Computed values

[r2SCAN+rVV10 on rev-vdW-DF2 geometries] Co(0001) (clean surface), ordered monolayer of the carboxylic acid C12H25NO2 (R-COOH → RCOO* + ½ H2, R = 11-aminoundecyl), 4.76 molecules per nm², 1 per cell (remark: this kind of calculation missed its lab check; such changes were mostly too negative): ΔΦ = -2.54 eV
[binary-encounter-Bethe (BEB) theory on Hartree-Fock orbitals with an ωB97M-V threshold] gaseous VCl3(NiPr2), name: trichloro(diisopropylamido)vanadium (remark: not checked against measurements; its ionization threshold is unsure): k_ion (Maxwellian electrons, kBT = 2 eV) = 5.5e-16 m³/s, k_ion (Maxwellian electrons, kBT = 3 eV) = 4.7e-15 m³/s, k_ion (Maxwellian electrons, kBT = 5 eV) = 3.3e-14 m³/s, k_ion (Maxwellian electrons, kBT = 10 eV) = 1.8e-13 m³/s
[transition-state theory on HSE06-D3(BJ)//r2SCAN+rVV10 with a ωB97M-V cluster correction] 4H-SiC(0001), with one H on each top Si atom, reaction Si-H* + SiH3(NiPr2) → Si-SiH3* + HNiPr2 (ligand exchange on a hydrogen-ended surface), 0.98 nm² cell (remark: not checked against measurements; a lower path may exist; on the hexagonally stacked one of this polytype's two terraces; this method's largest rise lies between other states): log10(kf/s⁻¹) at 100 °C starting from the adsorbed pre-reaction complex = -17.1, log10(kf/s⁻¹) at 200 °C starting from the adsorbed pre-reaction complex = -11.0, log10(kf/s⁻¹) at 300 °C starting from the adsorbed pre-reaction complex = -6.9, log10(kf/s⁻¹) at 400 °C starting from the adsorbed pre-reaction complex = -4.1
[ωB97X-D3(BJ)] an intermediate of the gas-phase protolysis Pt(MeCp)(CH3)3 + HBr → Pt(MeCp)(CH3)2Br + CH4, singlet, whose only reacting bonds are the old Pt-C and the new H-C: distance between the H and C atoms that become bonded in the reaction = 1.15 angstrom, Mayer bond order of the H–C bond formed in the reaction = 0.72
[DD-PBE0 on HSE06 geometries] alpha-Al₂O₃, Rh interstitial defect, charge +1, spin 1, about S6 symmetry, nucleus: O with 4 Al at 1.85 to 1.98 Å, 4.66 Å from the atom with the most spin, mean of 6 alike: ¹⁷O A_iso = -1.27 MHz, ¹⁷O dipolar hyperfine coupling T (A∥ = a_iso + 2T) = -0.27 MHz, oxygen-17 quadrupole coupling constant (QCC) = 2.36 MHz, atomic spin population (Voronoi partitioning) = 0.003 electrons
[rev-vdW-DF2] fluorinated hexagonal La2O3(0001), with 15.0 F per nm², band of the antisymmetric La-O stretch of O bonded to three La (one mode per cell), 1.2 nm² cell (remark: one of several forms of this termination): average length of the stretching bonds = 2.340 angstrom
[r2SCAN+rVV10] tetragonal P4mm PbZr₀.₅Ti₀.₅O₃(001) ferroelectric capacitor with Cr(001) electrodes under short-circuit boundary conditions, 16 cation planes thick, ending in (Zr,Ti)O2 below and PbO above, ordered alloy, bcc Cr strained to fit the film, abrupt single-domain model, polarized away from the top interface, planes counted from the interface that the polarization points away from (remark: not checked against measurements): layer-resolved out-of-plane cation–anion polar shift (cation layer 1) = 0.54 angstrom, layer-resolved out-of-plane cation–anion polar shift (cation layer 2) = 0.36 angstrom, layer-resolved out-of-plane cation–anion polar shift (cation layer 3) = 0.48 angstrom, layer-resolved out-of-plane cation–anion polar shift (cation layer 4) = 0.36 angstrom, layer-resolved out-of-plane cation–anion polar shift (cation layer 5) = 0.48 angstrom, layer-resolved out-of-plane cation–anion polar shift (cation layer 6) = 0.36 angstrom
[optB88-vdW//rev-vdW-DF2] HCOOH on the (0001) face of ruthenium precovered by 1,3-cyclohexadiene at 1.9 per nm², 1.59 nm² cell, chd: 1,3-cyclohexadiene (remark: the same calculation in rev-vdW-DF2 missed its lab check on clean surfaces): adsorption energy ΔE_ads (exothermic negative) = -0.90 eV
[DD-r2SCAN] alpha-quartz SiO2 [P3221], S on O's site next to a vacancy of O, in its lowest form at each charge (remark: not checked against measurements): relaxation volume of the defect with charge 0 = 11.2 Å3, dE_f/dε for biaxial strain in the (001) plane, tension positive, q = 0 = -49 meV/%, strain sensitivity of the defect formation energy under [100] uniaxial tensile stress, signed minimum over orientations (q = 0) = -63 meV/%, rate of change of the formation energy with uniaxial-stress tensile strain along [100], q = 0, highest value over orientations = 17 meV/%
[rev-vdW-DF2] adsorbed cobalt cluster of 3 atoms on clean monoclinic WO₃(001), lowest form found, unreacted with the surface (remark: the same calculation in r2SCAN+rVV10 missed its lab check; may include a change of the surface itself; an atom lies within the surface): average adatom–adatom binding energy per atom of the cluster, isolated-adatom reference (positive = attractive) = -0.06 eV, detachment energy of one atom to an isolated adatom = -0.17 eV
[DFT (r2SCAN)] In-Ga-Zn oxide (amorphous, 3:1:2 metal atomic ratio), Zn atom (bonded to 4 O; 3.38 Å from the defect) at an O vacancy holding two H (charge 0; as two H on metals; the missing O was bonded to 1 In and 2 Zn; nearest metals Zn at 2.0 Å, In at 2.0 Å, Zn at 2.3 Å, In at 3.2 Å and Ga at 3.5 Å) (remark: such values missed their lab check; a learned potential made the glass): ⁶⁷Zn C_Q = -30.6 MHz, EFG asymmetry parameter η = 0.63
[LAK on r2SCAN geometries] amorphous In-Ga-Zn oxide (In:Ga:Zn = 4:1:1), O atom (bonded to 1 In and 2 Ga; 2.95 Å from the defect) at an O vacancy holding one H (charge +1; as H on metal; the missing O was bonded to 2 In, 1 Ga and 1 Zn; nearest metals Ga at 1.9 Å, In at 2.3 Å, Zn at 2.5 Å, In at 2.7 Å and In at 3.9 Å) (remark: such values missed their lab check; a learned potential made the glass): ¹⁷O quadrupolar coupling constant C_Q = 5.65 MHz
[r2SCAN+rVV10] hydroxylated monoclinic ZrO2(-111), with 4.5 bridging OH per nm², band of the Zr-O stretch of OH bonded to Zr (one mode per cell) at the reacting site after the step O-HfCl3* + H2O → O-HfCl2(OH)* + HCl (earlier: HfCl4 binds at O-H and loses Cl as HCl), 1.3 nm² cell (remark: the product may have lower forms; less sure, as it couples to atoms that were held): weight of the assigned motion in the band = 68 %
[B3LYP-D4/C-PCM with 12 explicit outer waters] [TaO(C₂H₃O₂)(OH)₄]2− in water, octahedral, singlet, ligand bound by 1 carboxyl O; ligand, in any protonation state: acetate: ⟨r(Ta–O_carboxyl)⟩ = 2.282 angstrom, mean distance from tantalum to its oxo oxygen atoms = 1.825 angstrom, mean bond length ⟨Ta–OH⟩ = 2.020 angstrom, number of solute–H···OH₂ hydrogen bonds to the outer waters = 1, number of solute–outer water hydrogen bonds with the solute as acceptor = 9
[PBE0-D3(BJ)/SMD//B3LYP-D4] oxidation of the Ge-Si bond in the SiGe cluster model Ge(GeH₃)(SiH₃)(OH)-SiH₃ by aqueous peracetic acid, 3 further explicit waters, etchant at 1 mol/L, multistep oxidation (remark: this method missed its lab check; the vibrations don't confirm a saddle; ωB97M-V's barriers for Ge and SiGe are far above those from measured etch rates): log₁₀(k_TST/s⁻¹) per bond (25 °C, [etchant] = 1 M) = 0.2
[DFT-PBEsol] bare (110)-oriented Mo, band of the symmetric stretch of H bonded to B and Mo (mixed with the antisymmetric stretch of H bonded to B and Mo; the 2nd highest in wavenumber of 3 such; one mode per cell) at the reacting site after the step BH3 → BH2* + H*, 1.1 nm² cell (remark: not checked against measurements; the product may have lower forms): surface-normal component of the infrared intensity per cell = 0.0 km/mol
[RPBE] Nb [Im-3m], Ru migration by the vacancy mechanism, path: the lowest for long-range travel, on Nb's site, paired with a vacancy of Nb (remark: an unconfirmed saddle): migration barrier Em = 1.53 eV
[DD-RSH-CAM] stibnite Sb₂S₃ [Pnma], Mo interstitial defect (remark: a lower state may be missing; less sure for a partly filled d or f shell; a charge may not be stable; this method missed its lab check): E(2-/3-) - E_VBM = 1.53 eV, E_CBM - E(2-/3-) = 0.28 eV
[HSE06-D3(BJ)//r2SCAN+rVV10] dimerized Si(100)-(2×1) with one terminal Si-H bond per dimer atom, etch step (*Si)2(*SiH)Si• + Cl2(g) → (*Si)2(*SiH)SiCl + Cl(g) (the dangling bond taking Cl from Cl2), 1.18 nm² cell (remark: this method missed its lab check on barriers; its electronic state is in doubt; other bonds change too; semilocal DFT tends to lower or remove radicals' barriers): ΔE‡_rev (adsorbed products → TS) = 3.47 eV
[LAK on r2SCAN geometries] amorphous indium gallium oxide with an atomic In:Ga ratio of 1:2, O atom (bonded to 1 In and 2 Ga; 2.73 Å from the defect) at an O vacancy (charge +2; the missing O was bonded to 3 Ga; nearest metals Ga at 2.2 Å, Ga at 2.6 Å, Ga at 2.6 Å, Ga at 3.1 Å and Ga at 3.2 Å) (remark: such values missed their lab check; a learned potential made the glass; includes a lasting rearrangement of the glass): ¹⁷O quadrupolar coupling constant C_Q = 3.83 MHz
[HSE06 on r2SCAN geometries] interstitial Ru in amorphous GeO₂, charge 0, mean over cells (remark: not checked against measurements; a learned potential made the glass; a lower path may be missing): ΔE‡ for 10 Å migration from the lowest-energy site = 2.30 eV
[harmonic transition-state theory on r2SCAN+rVV10//rev-vdW-DF2] reaction Rh(cyclo[CH2CH2CHCHCH2CHCHCH])(Cp)* → Rh(Cp)* + cyclo[CH2CH2CHCHCH2CHCHCH]* on Rh(100) (remark: the same calculation in rev-vdW-DF2 missed its lab check on barriers; an adsorbate's ring lies on the surface, and has nearly left its metal; close to its periodic image, so may depend on the cell's size; DFT didn't follow the whole path; an earlier saddle may be higher): decadic logarithm of the forward rate coefficient in s⁻¹ at 200 °C = 7.6, decadic logarithm of the forward rate coefficient in s⁻¹ at 300 °C = 8.4, decadic logarithm of the forward rate coefficient in s⁻¹ at 400 °C = 9.0
[DFT (r2SCAN)] BeSe [F-43m], in shear on (111) along [1-10], other stresses relaxed (remark: not checked against measurements): engineering shear strain at peak shear stress = 36.8 %
[RPBE on r2SCAN geometries] Zn_Ta in a-TaB₂, mean over sites (remark: not checked against measurements; a learned potential made the glass; only 1 site gave a value; sites were chosen for an easy hop of the host's atom): activation energy offset from tantalum self-diffusion by vacancy hopping (migration energy difference minus vacancy binding energy) = -1.98 eV